Calculated properties

With HSE06, we obtain for the (10-10) face of Zr2VCo3 in #194 (slab thickness = 8.7 Å) a density of states within about 0.2 eV of the Fermi level of 0.646 states/eV per atom.
Calculations on the (10-10) face of Nb6CN2 in #162 (slab thickness = 18.4 Å) with PBEsol yield a density of states within about 0.2 eV of the Fermi level of 0.562 states/eV per atom.
Calculations on the (100) face of Ru2CoAl3 in #129 (slab thickness = 6.2 Å) with r2SCAN yield a density of states within about 0.2 eV of the Fermi level of 0.708 states/eV per atom, a spin polarisation near the Fermi level of -34.16 % and a largest spin moment on one atom of 1.262 μB.
Calculations on Mg5AgSn4 in #123 with OFR2 yield a density of states within about 0.2 eV of the Fermi level of 0.396 states/eV per atom.
Calculations on the (001) face of TiPd4Ni3Ge4 in #111 (slab thickness = 6.4 Å) with HISS yield a density of states within about 0.2 eV of the Fermi level of 0.277 states/eV per atom, a spin polarisation near the Fermi level of -26.85 % and a largest spin moment on one atom of 0.685 μB.
With PBEsol, we obtain for the (0001) face of Co2Ni3 in #166 (slab thickness = 10.0 Å) a density of states within about 0.2 eV of the Fermi level of 1.201 states/eV per atom, a spin polarisation near the Fermi level of -73.49 % and a largest spin moment on one atom of 1.750 μB.
With r2SCAN, we obtain for the (10-10) surface of MgYPd4Sn2 in R-3m (4.0 Å film) a density of states within about 0.2 eV of the Fermi level of 0.554 states/eV per atom.
Calculations on CaTi2Ir3 in #123 with HSE06 yield a density of states within about 0.2 eV of the Fermi level of 0.370 states/eV per atom.
Calculations on a (11-20) film of VTlF2 (about 10 Å thick (on the ordered crystal's own axes), with Al for the outermost Tl) with r2SCAN (remark: doubtful) yield a density of states within about 0.2 eV of the Fermi level of 0.169 states/eV per atom and a spin polarisation near the Fermi level of 10.18 %.
Calculations on the (001) face of Ba2TaO4 in #139 (slab thickness = 13.3 Å) with HSE06 yield a density of states within about 0.2 eV of the Fermi level of 0.256 states/eV per atom.
With HSE06, we obtain for the (110) surface of AuCu4 in I4/m (12.4 Å film) a density of states within about 0.2 eV of the Fermi level of 0.266 states/eV per atom.
With r2SCAN, we obtain for the (10-10) surface of PdNiGe in P-62m (10.8 Å film) a density of states within about 0.2 eV of the Fermi level of 0.416 states/eV per atom.